Computed values

According to r2SCAN+rVV10, Zn4PbS4Te [R3m, no. 160] has an electronic density of states near the Fermi level (within about 0.2 eV) of 0.141 states/eV per atom.